Simulation summary

Q: What does vdW-DF-C09 give for TiWN in Cm?
A: The E_f is -1.2 eV atom⁻¹.

Task: estimate the DFT-PBEsol result for an isolated sheet of BiSc3SeTe5.
Answer: E_f -0.9 eV atom⁻¹

Q: What does DFT-PBEsol give for Cd3SeTe2 in P-3m1?
A: The E_f is -0.3 eV atom⁻¹.

Task: estimate the WC result for TiNbMoSi6 (titanium niobium molybdenum silicide) in #3 (remark: doubtful: it includes the strain energy of another functional's geometry).
Answer: E_f -0.6 eV atom⁻¹

Task: estimate the RPBE+D3 result for MgHgSeTe in #25 (remark: doubtful: it includes the strain energy of another functional's geometry).
Answer: E_f -0.5 eV atom⁻¹

Task: estimate the revPBE result for BiNb2AsS4 in #164 (remark: doubtful: it includes the strain energy of another functional's geometry).
Answer: E_f -0.7 eV atom⁻¹

Q: What does DFT-PBEsol give for ordered Sc0.8In0.2N in #71?
A: The E_f is -1.6 eV atom⁻¹.

Task: estimate the DFT-PBE result for intermetallic NbCo2Ti in #123.
Answer: E_f -0.2 eV atom⁻¹

Q: What does PET-OMat-S (machine-learned potential) give for ordered TaAs0.5P0.5 in #44?
A: The E_f is -0.7 eV atom⁻¹.

Q: What does DFT-r2SCAN give for ordered Hf0.4Zr0.6C in #166?
A: The E_f is -1.1 eV atom⁻¹.

Task: estimate the DFT-PBE result for ZrGeSi2O8 in I-4 (remark: doubtful: it includes the strain energy of another functional's geometry).
Answer: E_f -2.4 eV atom⁻¹

Task: estimate the DFT-PBE result for RuMn3O8 in Pm (remark: not the ground state; doubtful).
Answer: E_f -1.5 eV atom⁻¹

Task: estimate the PET-OMat-S (machine-learned potential) result for NiAs-type CoSb.
Answer: E_f -0.1 eV atom⁻¹
Measurements on it find a formation enthalpy of -42 kJ/mol.

Q: What does DFT-PBE give for SnZr2CGe2 in #119 (remark: doubtful: it includes the strain energy of another functional's geometry)?
A: The E_f is 0.0 eV atom⁻¹.

Task: estimate the DFT-PBEsol result for SnSi4C5 in R3m (remark: doubtful: it includes the strain energy of another functional's geometry).
Answer: E_f 0.1 eV atom⁻¹

Task: estimate the PBE+D3(BJ) result for CdHgSnTe4 (cadmium mercury tin telluride) in #82 (remark: doubtful: it includes the strain energy of another functional's geometry).
Answer: E_f -0.2 eV atom⁻¹

Q: What does DFT (LDA) give for HfOTe in #156 (remark: doubtful: it includes the strain energy of another functional's geometry)?
A: The E_f is -2.1 eV atom⁻¹.

Q: What does DFT-PBEsol give for NaCl-type AlSb?
A: The E_f is 0.0 eV atom⁻¹.
Experimentally, AlSb (F-43m) has a formation enthalpy of -50.4 kJ/mol, or -0.261 eV/atom (298 K).

Task: estimate the AM05 result for NaAlTe2 (sodium aluminum telluride) in #38 (remark: doubtful: it includes the strain energy of another functional's geometry).
Answer: E_f -0.4 eV atom⁻¹

Q: What does DFT-PBE give for PtNi3GeSi3 in #6 (remark: doubtful: it includes the strain energy of another functional's geometry)?
A: The E_f is -0.4 eV atom⁻¹.

Q: What does DFT-PBEsol give for wurtzite GaSb in #186 (initial structure: wurtzite)?
A: The E_f is -0.1 eV atom⁻¹.
As measured, GaSb (zincblende, F-43m) has a formation enthalpy of -43.9 kJ/mol (300 K).

Task: estimate the PET-MAD-S 1.6 (machine-learned potential) result for an isolated sheet of TaSnS4 (tantalum tin sulfide).
Answer: E_f -0.8 eV atom⁻¹

Q: What does DFT-PBEsol give for HfSn3O8 (hafnium tin oxide) in #3?
A: The E_f is -2.2 eV atom⁻¹.

Task: estimate the rev-vdW-DF2 result for CaCuGaP2 (calcium copper gallium phosphide) in #119.
Answer: E_f -0.5 eV atom⁻¹